Within GGA-PBEsol, the (100) face of Bi1 In2 Sr1 (#59) (7.3 Å thick film) (remark: doubtful) is found to have a density of states within about 0.2 eV of the Fermi level of 0.244 states/eV per atom. Within EV93, a 2D slab of S6 Ta1 W2 (#8) (2-layer) is found to have a density of states within about 0.2 eV of the Fermi level of 0.318 states/eV per atom. A 2D slab of Co1 Pt1 Se4 (#10) (2-layer) was studied in HSE06 hybrid DFT, where its density of states within about 0.2 eV of the Fermi level equals 0.341 states/eV per atom. Within vdW-DF3-opt2, Al3 Rh1 Sn2 Y3 (#189) is found to have a density of states within about 0.2 eV of the Fermi level of 0.284 states/eV per atom. B1 Br1 Cl4 La4 (#12) was studied in PBEsol+D3(BJ), where its density of states within about 0.2 eV of the Fermi level equals 0.479 states/eV per atom. Within r2SCAN meta-GGA, the (001) surface of RuGeSi (P4/nmm) (10.7 Å film) (remark: doubtful) is found to have a density of states within about 0.2 eV of the Fermi level of 0.303 states/eV per atom. The (110) face of Fe1 Lu1 N1 O1 (#123) (4.6 Å thick film) was studied in TM, where its density of states within about 0.2 eV of the Fermi level equals 0.374 states/eV per atom, its spin polarisation near the Fermi level equals -75.15 % and its largest spin moment on one atom equals 3.431 μB. The (110) surface of FeCo3Ga2 (P4/mmm) (8.0 Å film) was studied in HSE12s (remark: doubtful: the cells may be in different spin or electronic states, so their differences needn't come from the stated change), where its density of states within about 0.2 eV of the Fermi level equals 0.231 states/eV per atom and its spin polarisation near the Fermi level equals -11.59 %. The (100) face of Sc5 Se4 Si1 (#87) (8.6 Å thick film) was studied in HSE06 hybrid DFT, where its density of states within about 0.2 eV of the Fermi level equals 0.388 states/eV per atom. The (10-10) surface of Mg3Y3AgZn2 (P-62m) (6.5 Å film) was studied in HSE06 hybrid DFT, where its density of states within about 0.2 eV of the Fermi level equals 0.649 states/eV per atom. Within GGA-PBEsol, the (110) face of Ga1 In1 La2 (#225) (16.2 Å thick film) is found to have a density of states within about 0.2 eV of the Fermi level of 0.770 states/eV per atom. Within r²SCAN+rVV10, the (100) face of Ge2 Rh1 Y1 Zn1 (#119) (6.0 Å thick film) (remark: doubtful) is found to have a density of states within about 0.2 eV of the Fermi level of 0.512 states/eV per atom. Within WC, L12 Au3Cu (remark: doubtful) is found to have a density of states within about 0.2 eV of the Fermi level of 0.248 states/eV per atom. Ag2 Ba3 Zn4 (#12) was studied in r2SCAN meta-GGA, where its density of states within about 0.2 eV of the Fermi level equals 0.655 states/eV per atom. A sheet of NbWS2Te2 (Cm) (1 layer) was studied in DFT-LDA, where its density of states within about 0.2 eV of the Fermi level equals 0.631 states/eV per atom. The (11-20) face of C3 Hf2 N1 Ti2 (#166) (6.3 Å thick film) was studied in r2SCAN meta-GGA, where its density of states within about 0.2 eV of the Fermi level equals 0.402 states/eV per atom. The (010) face of C1 Ge1 Si1 Sn1 (#25) (16.9 Å thick film) was studied in r2SCAN meta-GGA (remark: doubtful), where its density of states within about 0.2 eV of the Fermi level equals 0.234 states/eV per atom. Within r2SCAN meta-GGA, the (110) face of Heusler ScNi2Ga (4.2 Å thick film) is found to have a density of states within about 0.2 eV of the Fermi level of 0.614 states/eV per atom. Within r2SCAN meta-GGA, a (110) surface slab of Hf1 In1 Pd2 (≈10 Å thick, In → Mg substitution at the outermost In sites) is found to have a density of states within about 0.2 eV of the Fermi level of 0.562 states/eV per atom. The (110) face of Hf1 Si4 Ti1 (#22) (6.3 Å thick film) was studied in GGA-PBEsol, where its density of states within about 0.2 eV of the Fermi level equals 0.561 states/eV per atom. Ru1 V4 W1 (#123) was studied in r²SCAN+SOC, where its density of states within about 0.2 eV of the Fermi level equals 0.578 states/eV per atom. The (110) face of Hf1 In1 Ni1 Pt1 (#216) (6.8 Å thick film) was studied in r2SCAN meta-GGA, where its density of states within about 0.2 eV of the Fermi level equals 0.524 states/eV per atom. The (11-20) face of Al3 Cu2 (#164) (4.1 Å thick film) was studied in r²SCAN+D4, where its density of states within about 0.2 eV of the Fermi level equals 0.304 states/eV per atom. As1 Ba2 Ga1 Pd6 (#166) was studied in GGA-PBEsol, where its density of states within about 0.2 eV of the Fermi level equals 0.325 states/eV per atom, its shear modulus (Hill average) equals 22.88 GPa, its Young's modulus (Hill average) equals 63.40 GPa, its elastic constant C11 equals 142.9 GPa, its elastic constant C12 equals 71.01 GPa and its elastic constant C13 equals 72.79 GPa. B1 Bi2 Sc4 (#139) was studied in HISS+SOC, where its density of states within about 0.2 eV of the Fermi level equals 0.593 states/eV per atom. Within GGA-PBEsol, Hf1 Ni2 Si1 (#51) is found to have a density of states within about 0.2 eV of the Fermi level of 0.535 states/eV per atom. The (110) face of B2 Ru1 (#59) (4.9 Å thick film) was studied in BLYP, where its density of states within about 0.2 eV of the Fermi level equals 0.410 states/eV per atom. The (100) face of B2 C1 Ni2 Tb1 (#139) (5.2 Å thick film) was studied in GGA-PBEsol, where its density of states within about 0.2 eV of the Fermi level equals 1.561 states/eV per atom, its spin polarisation near the Fermi level equals -70.02 % and its largest spin moment on one atom equals 5.934 μB. Within DFT-LDA, the (001) face of C4 O1 Ti5 (#71) (22.8 Å thick film) is found to have a density of states within about 0.2 eV of the Fermi level of 0.275 states/eV per atom. The (001) surface of Sc3Zn4Al2 (C2/m) (14.5 Å film) was studied in GGA-PBEsol, where its density of states within about 0.2 eV of the Fermi level equals 0.584 states/eV per atom. Within GGA-PBEsol, the (100) face of Al1 Ni7 (#139) (5.2 Å thick film) is found to have a density of states within about 0.2 eV of the Fermi level of 1.531 states/eV per atom, a spin polarisation near the Fermi level of -66.50 % and a largest spin moment on one atom of 0.710 μB. Within HSE06 hybrid DFT, the (11-20) surface of Sc2PBi (P63/mmc) (9.4 Å film) is found to have a density of states within about 0.2 eV of the Fermi level of 0.333 states/eV per atom.